Simulation summary

Within MS2, a nanosheet of SnS2 (180°-twisted bilayer, S-on-S stacking) is found to have an E_vac − E_CBM of 5.17 eV.
A nanosheet of InS was studied in vdW-DF-cx, where its E_vac − E_CBM equals 4.34 eV.
A nanosheet of BiSbSTe2 (180°-twisted bilayer, Te-on-Te stacking) was studied in PBE+D3(BJ) (remark: doubtful), where its E_vac − E_CBM equals 4.27 eV.
Within HSEsol, a nanosheet of BiSbTe3 (remark: doubtful) is found to have an E_vac − E_CBM of 4.35 eV.
Within LDA+SOC, a nanosheet of WSSe (bilayer, parallel stacking, Se above a hollow site) (remark: doubtful) is found to have an E_vac − E_CBM of 4.90 eV.
A sheet of GaSe (two layers, turned 180°, Se over a hollow) was studied in rev-vdW-DF2, where its E_vac − E_CBM equals 4.32 eV.
Within PBE+D3(BJ), a nanosheet of WSeTe (remark: doubtful) is found to have an E_vac − E_CBM of 3.82 eV.
Within HSE06@PBE, a nanosheet of MoTe2 (180°-twisted bilayer, Te-on-Te stacking) (remark: doubtful: the step to a band edge, which was taken from another method's bands, may not hold here) is found to have an E_vac − E_CBM of 3.48 eV.